Formula	System	Method	Remark	Largest O displacement magnitude u$_{max}$ from ideal positions [Å]
a (110) superlattice of perovskite SrZrO3 and BaZrO3	1 and 1 cation planes in turn, stress-free, space group P42/nmc	r²SCAN+rVV10	not checked against measurements	0.34